We ran r²SCAN+rVV10//rev-vdW-DF2 on the reaction MoO2(acac)2* → MoO(acac)2* + O* on Mo(110) precovered with 3.4 C2H5 per nm² (1.75 nm² cell, acac: acetylacetonate) (remark: the same calculation in rev-vdW-DF2 missed its lab check on clean surfaces' barriers) and found that its activation barrier from the adsorbed reactant is 0.76 eV and its energy of the transition state relative to the gas-phase reactant is -4.97 eV.

We ran r²SCAN+rVV10 on wurtzite Al$_{0.75}$Sc$_{0.25}$N alloyed with Y at 16.7% of the cation sites ((0001) film, +2% biaxial strain, one Al$_{28}$Sc$_{12}$Y$_8$N$_{48}$ SQS, lowest-barrier unconstrained switching path found, 48 f.u.) (remark: not checked against measurements) and found that its switching barrier is 37.6 meV per formula unit.

We ran PBEsol on rutile TiO$_2$ with 1 Ti replaced by Ge in a supercell of 8 formula units ((001) film, +2% epitaxial strain, P1 structure) (remark: not checked against measurements) and found that its strain energy relative to the stress-free cell is 24.2 meV per formula unit and its mean in-plane stress (positive if tensile) is 5.9 GPa.

When the gas-phase dissociation Nb(SH)3⁻ (rearranged) → Nb(SH)2 + SH⁻ is calculated with ωB97M-V//ωB97X-D3(BJ) (remark: not checked against measurements), the dissociation energy at 0 K is 4.36 eV.

When ClF3 adsorbed on bare cubic TaN(100), distorted (coverage 0.65 per nm², reacted: split into Cl (on Ta) and 3 × F (on Ta), 3 Cl-F bonds opened) is calculated with vdW-DF2 (remark: the same calculation in r2SCAN+rVV10 missed its lab check; the clean slab has a lower form in this method; the thin slab distorts; the surface is metastable, as it has a lower form), the reactive adsorption energy from the gas (negative if exothermic) is -15.16 eV.

When interstitial H next to interstitial H in Si2N2O (Cmc21) (charge 0, Cs symmetry) is calculated with r2SCAN, the bond length H-H (at the defect) is 0.735 Å and the net spin moment is 0 μB.

When Si on Hf's site next to interstitial N in monoclinic HfO2 (P21/c) (charge -1, on the O site with 4 Hf at 2.14 to 2.25 Å, atom: Si with 3 O at 1.65 to 1.70 Å and 1 N at 1.76 Å, part of the defect) is calculated with r2SCAN, the Bader charge of Si (ground state) is 3.11 e.

When gaseous AlCl(NHMe) (name: chloro(methylamido)aluminium) is calculated with B2GP-PLYP-D3(BJ)//ωB97X-D3(BJ) (remark: not checked against measurements), the vertical ionization energy is 8.15 eV, the adiabatic ionization energy is 7.15 eV, the vertical electron affinity is 1.15 eV, the adiabatic electron affinity is 1.62 eV and the anion vertical detachment energy is 2.09 eV.